Computed values

Ag2Au3Zn3 intermetallic [Immm, no. 71] by r2SCAN -> shear modulus 22 GPa, Young's modulus 62 GPa
NdTeF [P4/nmm, no. 129] by r2SCAN -> shear modulus 40 GPa, Young's modulus 102 GPa
lanthanum indium oxide LaInO [P4/nmm, no. 129] by r2SCAN -> shear modulus 15 GPa, Young's modulus 42 GPa
sodium scandium selenide NaSc3Se4 [R-3m, no. 166] by r2SCAN -> shear modulus 35 GPa, Young's modulus 89 GPa
AlZnSbTe [Pca21, no. 29] by r2SCAN -> shear modulus 28 GPa, Young's modulus 71 GPa
rubidium copper bromide Rb2CuBr5 [P4/mmm, no. 123] by r2SCAN+rVV10 -> shear modulus 7 GPa, Young's modulus 19 GPa
hafnium tantalum carbide HfTa3C4 [Pm-3m, no. 221] by r2SCAN -> shear modulus 229 GPa, Young's modulus 553 GPa
Ti2Ge3 [Cmce] by r2SCAN -> shear modulus 60 GPa, Young's modulus 153 GPa
sodium lanthanum selenide NaLaSe4 [P4/nbm, no. 125] by r2SCAN+rVV10 -> shear modulus 23 GPa, Young's modulus 57 GPa
hafnium molybdenum germanide HfMoGe [Pnma, no. 62] by r2SCAN -> shear modulus 101 GPa, Young's modulus 258 GPa
lanthanum iridium oxide La4IrO7 [C2/m, no. 12] by r2SCAN -> shear modulus 53 GPa, Young's modulus 139 GPa
spinel Sc2MgTe4 by r2SCAN -> shear modulus 17 GPa, Young's modulus 45 GPa
Ba2V3O9 [P21] by r2SCAN+U -> shear modulus 31 GPa, Young's modulus 77 GPa
Pt2In3 intermetallic [P-3m1, no. 164] by r2SCAN -> shear modulus 47 GPa, Young's modulus 126 GPa
Nb4Pd5 intermetallic [I4/mmm, no. 139] by r2SCAN -> shear modulus 63 GPa, Young's modulus 170 GPa
tin vanadium oxide SnV4O12 [C2, no. 5] by r2SCAN+rVV10 -> shear modulus 24 GPa, Young's modulus 60 GPa